At the GGA-PBE level, a (001)-oriented surface of AlTaO4 (space group C2/m, no. 12) (18.6 Å thin film) shows a surface formation energy of 0.7 J m⁻².
According to vdW-DF-cx, InAlO3 (space group R3c, no. 161) (remark: doubtful) has a hole effective mass mh* harmonically averaged over directions of 2.804 m₀.
At the GGA-PBE level, the (001) surface of NiSbS (space group P213) (11.7 Å film) shows a DOS within ~0.2 eV of EF of 0.433 states/eV per atom.
At the GGA-PBE level, a (010)-oriented surface of ordered TiSi0.5Ge0.5 (space group Cmmm, no. 65) (8.6 Å thin film) shows a DOS within ~0.2 eV of EF of 0.744 states/eV per atom.
At the r2SCAN meta-GGA level, a neutral nitrogen-site vacancy (next to 5 Hf and 1 Zr) in ordered Hf0.75Zr0.25N (space group P4/mmm, no. 123) (32-atom simulation cell) shows a DOS within ~0.4 eV of EF of 0.297 states/eV per atom.
At the GGA-PBEsol level, a (111)-oriented surface of Cu3Au-type Au3Li (11.5 Å thin film) shows a computed band gap Eg of 0.0 eV.
At the r2SCAN+rVV10 level, LaCuGa3 (space group I4mm) shows a DOS within ~0.4 eV of EF of 0.286 states/eV per atom.
According to PBE0, a neutral silicon-site vacancy (site 1 of 5) in Sn4Ge3Si5 (space group Cm, no. 8) (36-atom simulation cell) (remark: doubtful: the step to a band edge, which was taken from another method's bands, may not hold here) has a computed highest occupied to lowest unoccupied eigenvalue gap of 0.000 eV.
According to GGA-PBE, a neutral F interstitial in CsRbNi2Cl6 (space group P-6m2) (30-atom cell) has a total spin moment ms of the cell of 11 μB and a maximum spin magnetic moment on a single atom of 1.460 μB.
According to PBE+D3(BJ), the (010) surface of CdBiO2Br (space group P21/m) (6.3 Å film) has an electron affinity (EA) of 3.0 eV.
At the DFT-LDA level, the (11-20) surface of wurtzite AlP (space group P63mc) (13.5 Å film) (remark: doubtful: it includes the strain energy of another functional's geometry) shows a surface formation energy of 1.0 J m⁻².
According to GGA-PBEsol, a (11-20)-oriented surface of L11 NiCu (7.4 Å thin film) (remark: doubtful) has a spin polarization P close to the Fermi level of -50.33 % and a maximum spin magnetic moment on a single atom of 0.467 μB.
According to GGA-PBEsol, a (010)-oriented surface of orthorhombic MgSiN2 (12.9 Å thin film) has an electron affinity (EA) of 2.5 eV.
According to GGA-PBEsol, a (110)-oriented surface of zinc-blende AlN (6.2 Å thin film) has a surface formation energy of 2.4 J m⁻².
According to GGA-PBE, YSc2Al2N5 (space group R3m) has a computed largest Eg near the Fermi energy of 0.375 eV and a computed highest occupied to lowest unoccupied eigenvalue gap of 0.375 eV.
At the GGA-PBE level, Li2Se (space group Immm) (under +0.5% of biaxial strain in the (110) plane) shows a cell length a of 4.256 Å, a lattice parameter b of 4.267 Å and a c of 6.035 Å.
According to GGA-PBE, a (100) thin film of YMnAl (approximately 10 Å thick, indexed in the ordered unit cell, with Pb on the outermost Al sites) has a DOS within ~0.2 eV of EF of 0.945 states/eV per atom, a spin polarization P close to the Fermi level of -20.93 % and a maximum spin magnetic moment on a single atom of 2.729 μB.
According to GGA-PBE, Pd2Ni3 (space group I4/mmm) has a cell length a of 2.679 Å and a c of 17.82 Å.
At the GGA-PBEsol level, a neutral hafnium-site vacancy in ordered PbHf0.5Ti0.5O3 (space group P4mm, no. 99) (40-atom simulation cell) shows a mean radial displacement of the defect's first coordination shell (positive outward) of 0.148 Å and a max. displacement of host atoms of 1.625 Å.
According to GGA-PBEsol, a neutral molybdenum antisite on the niobium site in NbMoN2 (space group P-6m2, no. 187) (48-atom supercell, referenced to the pure elements) has a formation enthalpy of 1.7 eV.
According to HSE06 hybrid DFT, Cs2SnCl3I3 (space group Fmm2, no. 42) has a computed band gap Eg of 1.7 eV.
According to GGA-PBEsol, a (010)-oriented surface of HfTiNbN3 (space group Imm2, no. 44) (6.5 Å thin film) has a DOS within ~0.2 eV of EF of 0.344 states/eV per atom.
According to PW91, a (001)-oriented surface of CrB-type CaSi (7.8 Å thin film) has a work function of 3.5 eV.
According to DFT-LDA, a (11-20)-oriented surface of CuPt-ordered InAs0.5Sb0.5 (6.6 Å thin film) has a surface formation energy of 0.6 J m⁻².
According to r2SCAN meta-GGA, the (10-11) surface of Li2ZrN2 (space group P-3m1) (7.5 Å film) has an electron affinity (EA) of 2.1 eV.
According to DFT-LDA, a (100)-oriented surface of ordered Cs0.5Na1.5O (space group C2/m, no. 12) (6.7 Å thin film) has an IP of 2.3 eV.
At the PET-OMAD-S (machine-learned potential) level, Ga2AlAsNP (space group C222_1, no. 20) shows an incompressibility of 98 GPa.
At the HSE06@PBE level, a (11-20)-oriented surface of ordered In0.25Ga0.75P (space group P3m1, no. 156) (5.9 Å thin film) shows an IP of 6.0 eV.
At the GGA-PBEsol level, an isolated sheet of Sb2Se3 shows an electron affinity (EA) of 4.9 eV.
According to GGA-PBEsol, a (001)-oriented surface of rock-salt NbC (space group Fm-3m, no. 225) (11.2 Å thin film) has a DOS within ~0.2 eV of EF of 0.360 states/eV per atom.
According to GGA-PBE, the (100) surface of In5As3Sb2 (space group Imm2) (4.5 Å film) has a mean NN distance of 2.673 Å, a height difference between the highest and lowest nuclei in the film of 3.168 Å and a minimum interatomic distance of 2.627 Å.
At the DFT-LDA level, a (001)-oriented surface of rock-salt CaO (19.4 Å thin film) shows a surface formation energy of 0.9 J m⁻². When CaO (Fm-3m) is measured, the mean surface energy is 1.31 J/m² (296 K, total surface energy, heat of solution).